Computed values

1. hexagonal MoTe2, vanadium incorporated on the molybdenum sublattice, site fraction 1/8: rVV10 substitution energy 0.1 eV